Computed values

* Si substituting for W at the coincidence interface of tetragonal WSi2(110) with Si-terminated 3C-SiC(111), substituting on the most open W site, one antisite atom per 0.71 nm², matched at 4:9 surface cells, rotated by 0.2°, SiC strained by -1.7% and -2.5%: r2SCAN (remark: not checked against measurements; an idealized interface, with no sites tried inside the SiC) segregation energy relative to a substitutional site in bulk WSi2 (negative = favorable segregation) -3.24 eV
* the reactant complex of the gas-phase reaction CH3C(O)OH + Si(O)(OSiH3)2 → Si(OH)(OSiH3)2(OC(O)(CH3)), singlet; second reactant: a molecular model of a silanone, which is an Si=O; surface modeled: silica: PBE0-D3(BJ)//ωB97X-D3(BJ) (remark: not checked against measurements) ΔH_298 with respect to the isolated reactants -129.2 kJ mol⁻¹
* O vacancy near the interface of m-HfO2(001) on a-SiO2, 5.9 Å into the monoclinic HfO2 from interface 2, at a site bonded to 3 Hf: HSE06 (remark: one site in one model) total spin moment in charge state -1 1 Bohr magnetons, shortest distance between Hf atoms on opposite sides of the vacancy, charge state -1 3.14 Å, maximum Hirshfeld spin moment on a single atom (Hf), charge state -1 0.33 Bohr magnetons
* NiAl (Pm-3m), Ru on Ni's site: LAK + defect scattering theory (remark: not checked against measurements) Δρ0/c in the dilute limit 6.08 μΩ cm per at.%
* amorphous multicomponent oxide with In, Ga and Zn cations in a mole ratio of 4:2:3, In atom (bonded to 5 O at 2.01 to 2.23 Å), defect-free, quenched sample 4: HSE06 on r2SCAN geometries (remark: such values missed their lab check, which had only other elements; a learned potential made the glass) ¹¹⁵In NMR quadrupolar coupling parameter C_Q -243 MHz
* GeTe (R3m), polar rhombohedral structure, in tension along [0001], other stresses relaxed: r2SCAN transverse strain ε⊥ orthogonal to [2-1-10] and the load under an applied tensile strain of 1% -0.2 %, transverse strain ε⊥ orthogonal to [2-1-10] and the load under an applied tensile strain of 2.5% -0.4 %, transverse strain ε⊥ orthogonal to [2-1-10] and the load under an applied tensile strain of 5% -0.7 %, transverse strain ε⊥ orthogonal to [2-1-10] and the load under an applied tensile strain of 6.2% -0.9 %, transverse strain ε⊥ orthogonal to [2-1-10] and the load under an applied tensile strain of 6.9% -1.0 %, transverse strain ε⊥ orthogonal to [2-1-10] and the load under an applied tensile strain of 7.5% -1.1 %
* amorphous Al2O3 with 7.2 OH/nm², reaction O-H* + BuCCH → O-(BuCCH·H)* (BuCCH = 1-hexyne), 1.11 nm² cell, gas at 10 Pa: transition-state theory on HSE06-D3(BJ)//r2SCAN+rVV10 (remark: r2SCAN+rVV10 missed its lab check on sticking probabilities; includes a surface proton's move; one patch of a glass that a learned potential made; other bonds change too; the product can fall back, so it assumes a further step that takes 1 s; the slab has a lower form) lg(r_net / s⁻¹) per site, competing pathways excluded, T = 150 °C -9.0, lg(r_net / s⁻¹) per site, competing pathways excluded, T = 250 °C -7.8, lg(r_net / s⁻¹) per site, competing pathways excluded, T = 350 °C -8.5, lg(r_net / s⁻¹) per site, competing pathways excluded, T = 450 °C -9.5
* dangling bond on an N atom bonded to three Ga, near Si3N4/polar-GaN interfaces, 1.0 Å into the GaN from interface 2, the N face, (000-1), of GaN against Si3N4, total charge +1, reaction: N-H + H on an anion → bare N + H2: HSE06 (remark: one path at one site in one model; the bonds that change differ from those named; the H2 is bound to the site; a doubtful saddle; no saddle lies above both ends; more than one step, with one saddle converged; a lower spin state wasn't relaxed; not checked against measurements) relative TS energy (reference: neutral dangling bond alone + H2 gas + hole at Ev of GaN) -0.61 eV
* amorphous multicomponent oxide with In, Ga and Zn cations in a mole ratio of 5:1:6, O atom (bonded to 1 In and 2 Zn; 1.72 Å from the defect) at interstitial H (charge +1; as a hydroxyl; nearest metals In at 2.5 Å, In at 2.7 Å, In at 2.7 Å, Zn at 2.8 Å and Zn at 3.0 Å): r2SCAN (remark: such values missed their lab check; a learned potential made the glass) ¹⁷O C_Q 4.40 MHz, EFG tensor asymmetry 0.68
* pseudomorphic Al0.25Ga0.75N on GaN(0001), Ga atom (bonded to 4 N at 1.95 to 1.96 Å; 3.4 Å from the defect's centre; 4.2 Å into the Al0.25Ga0.75N from the interface at the Ga face (0001) of GaN) at interstitial H (charge +1; 5.4 Å into the Al0.25Ga0.75N from the interface at the Ga face (0001) of GaN) in a stack: r2SCAN ΔSCF on HSE06 geometries (remark: atoms' shifts narrowly missed their lab check; one small model of the interface; the alloy is an ordered stand-in) ΔBE (Ga 2p, same atom, with defect minus without) 0.34 eV
* amorphous SiO2 with 4.1 OH/nm², reaction O-H* + Ru(EtCp)2 → O-Ru(EtCp)* + EtCpH (Ru(EtCp)2 = bis(ethylcyclopentadienyl)ruthenium) at a full inhibitor layer of pivalic acid (bound by tBuCOOH + OH* → C5H9O2* + H2O; 2.8 per nm²), less one molecule per cell,, 1.45 nm² cell, gas at 10 Pa: transition-state theory on r2SCAN+rVV10 (remark: not checked against measurements; one patch of a glass that a learned potential made; the separated products may be too high; the slab has a lower form; with estimated vibrations) Ea,des of the gaseous product at 250 °C (Arrhenius) 1.23 eV, log10 of the pre-exponential factor for product desorption in s⁻¹ at 250 °C 17.7, log10(k_des/s⁻¹) of the gaseous product at 250 °C 5.8
* van der Waals stack of 6 MoS2 monolayers arranged as AbA/BcB/AbA/BcB/AbA/BcB, sites lettered from the bottom, anions in capitals: rev-vdW-DF2 (remark: not checked against measurements) mean on-site electrostatic potential of layer 2 with respect to that of layer 1 (layers labeled from the bottom) -51.5 mV, mean on-site electrostatic potential of layer 3 with respect to that of layer 2 (layers labeled from the bottom) 60.7 mV, mean on-site electrostatic potential of layer 4 with respect to that of layer 3 (layers labeled from the bottom) -60.6 mV, mean on-site electrostatic potential of layer 5 with respect to that of layer 4 (layers labeled from the bottom) 60.4 mV, mean on-site electrostatic potential of layer 6 with respect to that of layer 5 (layers labeled from the bottom) -70.5 mV
* 4H-SiC (P63mc), interstitial Ag, net spin 1 μB at charge +2 and 0 μB at charge +1, in a metastable form at charge +1: HSE06 (2+/+) defect level above the top of the valence band 0.56 eV, (2+/+) defect level below the bottom of the conduction band 2.58 eV
* an isolated pair of neutral N and Ta atoms, lowest electronic state found, relative to the separate atoms: scalar-relativistic CCSD(T) (remark: not checked against measurements; lacks spin-orbit coupling, which matters here) V(r = 1.4 Å) -2.909 eV, V(r = 1.5 Å) -5.287 eV
* amorphous In-Zn oxide (In:Zn = 1:2), O atom (neighbours Zn at 2.00 Å (which has 4 O), Zn at 2.04 Å (5 O), In at 2.10 Å (4 O), In at 2.24 Å (6 O); H at 2.29 Å; 2.29 Å from the defect) at an O vacancy holding two H (charge +1; as two H on metals; the missing O was bonded to 2 In and 2 Zn; nearest metals Zn at 1.9 Å, In at 2.1 Å, In at 2.3 Å, Zn at 3.0 Å and Zn at 3.4 Å): HSE06 on r2SCAN geometries (remark: a learned potential made the glass; this form is never the stable one in HSE06) s-channel spin population in the atom's projector augmented-wave sphere 0.005 electrons, p component of the local spin magnetization in the PAW sphere 0.105 electrons
* hydroxylated (001) surface of anatase TiO2 with 4.7 terminal OH groups per nm², Mo atom (in ClMoO2; bonded to 2 O and Cl, and to 2 O of the surface) of the adsorbed product of the step O-H* + MoO2Cl2 → O-MoO2Cl* + HCl, coverage 0.78 per nm²: r2SCAN on r2SCAN+rVV10 geometries (remark: the real surface's full reconstruction is left out; the product may have lower forms) Q_Bader of Mo (ground state) 2.62 e
* V_Si near the interface of Si0.5Ge0.5 grown pseudomorphically on Si(001), 3.4 Å into the Si from interface 1, at a site bonded to 4 Si: HSE06 (remark: one site in one model; one charge is only metastable; this method missed its lab check) vertical charge transition level above the Si0.5Ge0.5 VBM (charge +2 → +1) -0.29 eV, ionic relaxation energy in charge state +1 after a vertical transition from charge state +2 0.12 eV, mass-weighted displacement ΔQ between charge states +2 and +1 4.2 amu^½ Å
* free-standing (101) slab of tetragonal (P42/nmc) ZrO2 with 6 cation layers, indexed on a 3.6 × 3.6 × 5.2 Å cell, bare, doped with 2 Al for Zr and 1 O vacancy per 45 Å² cell, dopants in the outermost cation layer: PBEsol on r2SCAN+rVV10 geometries (remark: the same calculation in r2SCAN+rVV10 missed its lab check; the doped film is only metastable with the dopants in the middle) Al segregation energy with respect to the middle of the slab (negative values favor segregation) -0.548 eV per Al
* HfO2 in the antipolar Pbca structure, dual-substituted on the cation sublattice with 12.5% Sc and 12.5% Nb, stress-free, one quasi-random Hf24Sc4Nb4O64 cell: PBEsol (remark: not checked against measurements) energy difference from the polar Pca2_1 phase, E − E(Pca2_1) -14.9 meV per formula unit
* Au (Fm-3m), H in an interstitial position, under 1 bar of H2, if no compound forms: r2SCAN log10 of the hydrogen solubility (atoms per host atom) at 100 °C -14.9, log10 of the hydrogen solubility (atoms per host atom) at 400 °C -9.4, log10 of the hydrogen solubility (atoms per host atom) at 800 °C -6.7
* β-Si3N4, Si-site Ta, net spin 1 μB at charge -2 and 0 μB at charge -3: HISS (remark: one vibration describes it poorly; such values missed their lab check) Huang–Rhys factor S for relaxation in charge state -2 from the geometry of charge state -3 34, ħω_eff, charge state q = -2, along the -2/-3 configuration coordinate 51 meV, Huang–Rhys factor S for relaxation in charge state -3 from the geometry of charge state -2 30, ħω_eff, charge state q = -3, along the -2/-3 configuration coordinate 42 meV
* the gas-phase dissociative ionization e⁻ + BCl3 → BCl2⁺ + Cl + 2 e⁻: PBE0-D3(BJ)//ωB97X-D3(BJ) (remark: not checked against measurements) minimum energy thermochemically required for the reaction at 0 K 12.46 eV
* indium-doped wurtzite GaN (33.3% of cation sites), (0001) film at -1% biaxial strain, one quasi-random Ga32In16N48 cell: PBEsol (remark: not checked against measurements) squared thickness-mode coupling factor k_t² 1.7 %
* Si substituting for Al at the coincidence interface of NiAl(110) with two sheets of graphene, one solute atom per 1.04 nm², matched at 9:20 surface cells, rotated by 30°, graphene strained by 0.8% and -1.2%: r2SCAN+rVV10 (remark: not checked against measurements; an idealized interface, with no sites tried inside the graphene) minimum segregation energy over all sites, relative to a substitutional site in bulk NiAl (negative if bound) -0.30 eV